{"compound": "tetragonal V5Ru2Ir", "space_group": "I4/mmm", "method": "r2SCAN", "DOS at the Fermi level [per eV per atom]": 0.89}
{"compound": "tetragonal Ca6VO8", "space_group": "I4/mmm", "method": "r2SCAN+U", "depth of the other spin channel's band edge below the valence band maximum [eV]": 1.77, "onset of opposite-spin states above the bottom of the conduction band [eV]": 0.65}
{"compound": "CaCuCl4", "space_group": "P21/c", "method": "r2SCAN+U+rVV10", "mean Ca Bader volume [Å³]": 13.3, "mean Cu Bader volume [Å³]": 11.2, "mean Cl Bader volume [Å³]": 29.9}
{"compound": "trigonal Mg3O(OH)4", "space_group": "P-3m1", "method": "r2SCAN+rVV10", "effective mass of electrons in the (001) plane [mₑ]": 0.46, "electron effective mass along [001] [mₑ]": 0.48}
{"compound": "trigonal Nb3Fe8Ga", "space_group": "P3m1", "method": "r2SCAN", "magnetisation μ0M [T]": 1.18, "spin polarisation at the Fermi level [%]": 23}
{"compound": "CuC2O4·3H2O", "space_group": "Pcca", "method": "r2SCAN+U+rVV10", "copper 3d occupation number per atom": 9.2, "occupied Cu 3d band center relative to the valence band maximum [eV]": -3.52, "hydrogen 1s occupation number per atom": 0.4, "occupied H 1s band center relative to the valence band maximum [eV]": -7.80, "carbon 2p occupation number per atom": 1.9, "occupied C 2p band center relative to the valence band maximum [eV]": -6.91}
{"compound": "Cu3Mg3(AsO4)4", "space_group": "P21/c", "method": "r2SCAN", "magnetisation μ0M [T]": 0.037}
{"compound": "VFePt2", "space_group": "P4/mmm", "method": "r2SCAN", "minimum vanadium–platinum bond distance d_min [Å]": 2.68, "Fe–Fe nearest-neighbor distance [Å]": 2.71}
{"compound": "trigonal Hf3NbAl2C2", "space_group": "P3m1", "method": "r2SCAN", "bulk elastic modulus [GPa]": 154}
{"compound": "rhombohedral K8OBr3Cl3", "space_group": "R-3m", "method": "r2SCAN + SOC", "SOC-induced valence-band spin splitting [meV]": 0.00, "valence-band spin-splitting strength αv [eV Å]": 0.00, "spin splitting of the conduction band [meV]": 0.00, "linear spin-splitting coefficient of the conduction band [eV Å]": 0.00}
{"compound": "monoclinic Li3SmTb2Te6", "space_group": "C2/m", "method": "HSE06", "remark": "4f levels left out", "calculated band gap [eV]": 1.4}
{"compound": "SnWO4", "space_group": "Cmmm", "method": "HSE06", "calculated band gap [eV]": 1.2, "measured": "SnWO4 (β, P213): optical gap = 2.91 eV (powder, microcubes)"}
{"compound": "rhombohedral Li2MgPd2Sn2", "space_group": "R-3m", "method": "HSE06", "calculated band gap [eV]": 0.0}
{"compound": "K2NpCl6", "space_group": "C2/m", "method": "r2SCAN+rVV10 shifted to the HSE06 gap", "refractive index in the long-wavelength limit": 1.70, "electronic part of the relative permittivity (εel)": 2.88, "real part of the complex refractive index at 589 nm": 1.72, "Δn(λ → ∞)": 0.009, "589 nm birefringence": 0.009, "V-number": 37}
{"compound": "monoclinic Fe2SnBr8", "space_group": "C2/m", "method": "r2SCAN+U+rVV10 shifted to the HSE06 gap", "refractive index in the long-wavelength limit": 2.15, "electronic part of the relative permittivity (εel)": 4.60, "real part of the complex refractive index at 589 nm": 2.60, "Δn(λ → ∞)": 0.275, "589 nm birefringence": 0.872, "direct absorption edge (α = 1 μm⁻¹) [eV]": 1.91}
{"compound": "tetragonal Y2Ni4RhSi3", "space_group": "P-4m2", "method": "r2SCAN", "unscreened Drude plasma energy [eV]": 4.32, "lowest unscreened intraband plasma energy over electric-field directions [eV]": 2.66, "energy of the lowest plasmon mode [eV]": 16.53, "Q_LSP (−ε′/ε″) at 633 nm": 0.21, "αs (opaque sample) [%]": 39, "light transmittance τv of a 10 nm layer [%]": 29}